At the DFT-PBE level, Fe2CoPd (P4/mmm) (-3.6% biaxial strain in the (001) plane) shows a DOS within ~0.2 eV of EF of 0.936 states/eV per atom, a mean Fermi velocity ⟨vF⟩ of 2.959 10⁵ m/s, a DOS spin polarization near EF of -64.41 %, a maximum site-projected spin moment of 2.785 μ_B and an average in-plane stress (tensile positive) of -5.951 GPa.
According to DFT-PBEsol, monoclinic RuIrCo₂ (#12) (uniaxially strained by +1.6% along [010]) has a DOS within ~0.2 eV of EF of 1.462 states/eV per atom, a mean Fermi velocity ⟨vF⟩ of 3.274 10⁵ m/s, a DOS spin polarization near EF of -8.91 % and a maximum site-projected spin moment of 1.293 μ_B.
At the SCAN level, rhombohedral FeCoSi₄ (#166) shows a DOS within ~0.2 eV of EF of 0.560 states/eV per atom.
At the DFT-PBE level, TiNiSi2 (P4/mmm) (+1.5% biaxial strain in the (110) plane) shows a DOS within ~0.2 eV of EF of 0.496 states/eV per atom and a mean Fermi velocity ⟨vF⟩ of 4.056 10⁵ m/s.
According to DFT-PBE, Sn3Ge5C2 (Imm2) (-3% biaxial strain in the (001) plane) (remark: doubtful: the k-mesh, or the interpolation on it, may be too coarse) has a DOS within ~0.2 eV of EF of 0.201 states/eV per atom.
According to DFT-PBE, rock-salt TiN (Fm-3m) (+2% uniaxial strain along [001]) has a DOS within ~0.2 eV of EF of 0.432 states/eV per atom, a mean Fermi velocity ⟨vF⟩ of 6.905 10⁵ m/s, an energy relative to the unstrained structure of 5.810 meV per atom and an axial stress under uniaxial loading (tensile positive) of 9.491 GPa.
At the DFT (LDA) level, tetragonal SrCdO₂ (#123) (remark: doubtful) shows a DOS within ~0.2 eV of EF of 0.014 states/eV per atom.
According to WC, orthorhombic TiV₂WN₄ (#25) has a DOS within ~0.2 eV of EF of 0.151 states/eV per atom.
According to DFT-PBEsol, Ta3NbC4 (Pmmm) (+1.5% uniaxial strain along [001]) (remark: doubtful: the k-mesh, or the interpolation on it, may be too coarse) has a DOS within ~0.2 eV of EF of 0.318 states/eV per atom.
At the DFT-PBE level, hexagonal Pd₄Bi₃Sb (#187) shows a DOS within ~0.2 eV of EF of 0.490 states/eV per atom.
At the DFT-PBE level, tetragonal ZrNbO₄ (#115) shows a DOS within ~0.2 eV of EF of 0.643 states/eV per atom.
According to SCAN, TiCrC2 (P4/mmm) (remark: not the ground state) has a DOS within ~0.2 eV of EF of 0.446 states/eV per atom, a mean Fermi velocity ⟨vF⟩ of 3.196 10⁵ m/s, a DOS spin polarization near EF of 66.43 % and a maximum site-projected spin moment of 1.996 μ_B.
According to LDA+SOC, alpha-Ge has a DOS within ~0.2 eV of EF of 0.026 states/eV per atom.
According to r²SCAN+rVV10, rhombohedral Ni₃Cu₃Al₂ (#160) (under 3 GPa) has a DOS within ~0.2 eV of EF of 0.482 states/eV per atom.
At the SCAN level, rock-salt ScSe (Fm-3m) shows a DOS within ~0.2 eV of EF of 0.610 states/eV per atom and a mean Fermi velocity ⟨vF⟩ of 6.594 10⁵ m/s.
At the DFT-r2SCAN level, CrS2 (P-3m1) shows a DOS within ~0.2 eV of EF of 0.482 states/eV per atom, a mean Fermi velocity ⟨vF⟩ of 4.079 10⁵ m/s, a DOS spin polarization near EF of 67.14 % and a maximum site-projected spin moment of 2.551 μ_B.